LDA run on sanmartinite (zinc tungsten oxide), Ga incorporated on the W sublattice, 12.5% Ga finished: net spin magnetisation per cell = 3 Bohr magnetons, highest spin magnetic moment among all atomic sites = 0.720 Bohr magnetons
r2SCAN+D3(BJ)-ATM run on monoclinic O7 V2 Y2 in C2/m, Cl incorporated on the O sublattice (site 3 of 3), 1 in 21 finished: net spin magnetisation per cell = 7 Bohr magnetons, highest spin magnetic moment among all atomic sites = 1.273 Bohr magnetons
LAK run on Ba2OTe in P4/nmm, Sb substituting for Te, 25% Sb finished: net spin magnetisation per cell = 1 Bohr magnetons, highest spin magnetic moment among all atomic sites = 0.269 Bohr magnetons
r2SCAN run on hexagonal Co1 Cu1 P2 Sr2 in P-6m2, neutral missing P atom (next to 3 Cu), 24-atom cell (remark: doubtful) finished: net spin magnetisation per cell = 5.025 Bohr magnetons
r2SCAN run on cubic silver tetracyanoborate in P-43m, Zn incorporated on the Ag sublattice, 25% Zn finished: net spin magnetisation per cell = 1 Bohr magnetons, highest spin magnetic moment among all atomic sites = 0.032 Bohr magnetons
LDA run on trigonal Al2 As6 B1 Ga3 in P3m1, neutral missing As atom (site 2 of 6), 48-atom cell (remark: doubtful: the moment doesn't fit the electron count, so bands are partly filled on this k-mesh) finished: net spin magnetisation per cell = 0.778 Bohr magnetons, highest spin magnetic moment among all atomic sites = 0.042 Bohr magnetons
PBEsol+SOC run on MgB4 in Pnma, Cr substituting for Mg, 1 in 8 (remark: doubtful: the moment doesn't fit the electron count, so bands are partly filled on this k-mesh) finished: net spin magnetisation per cell = 4.135 Bohr magnetons, highest spin magnetic moment among all atomic sites = 3.450 Bohr magnetons, largest magnitude of the atomic orbital moment μ_L = 0.045 Bohr magnetons
vdW-DF2 run on trigonal Co1 Cs2 F1 S2 in P-3m1, neutral native Co interstitial, 24-atom cell (remark: doubtful: the moment doesn't fit the electron count, so bands are partly filled on this k-mesh) finished: net spin magnetisation per cell = 1.25 Bohr magnetons, highest spin magnetic moment among all atomic sites = 0.969 Bohr magnetons
PBEsol run on monoclinic Cs2 Pb1 S4 Zn2 in C2/m, Sb incorporated on the S sublattice (3-fold site), 1 in 12 finished: net spin magnetisation per cell = 0.995 Bohr magnetons, highest spin magnetic moment among all atomic sites = 0.125 Bohr magnetons
r2SCAN+rVV10 run on rhombohedral F6 Ga1 Ru1 in R-3, neutral missing Ru atom, 32-atom cell finished: net spin magnetisation per cell = 6 Bohr magnetons, highest spin magnetic moment among all atomic sites = 1.282 Bohr magnetons
rev-vdW-DF2 run on monoclinic B3 Cd5 Cl1 O9 in Cm, neutral missing Cd atom (next to 2 Cl and 4 O), 36-atom cell finished: net spin magnetisation per cell = 2 Bohr magnetons, highest spin magnetic moment among all atomic sites = 0.131 Bohr magnetons
HSE06 run on trigonal Mg1 Se1 Te2 Zn2 in P3m1, neutral H interstitial, 24-atom cell (remark: doubtful) finished: net spin magnetisation per cell = 0.000 Bohr magnetons, highest spin magnetic moment among all atomic sites = 0.000 Bohr magnetons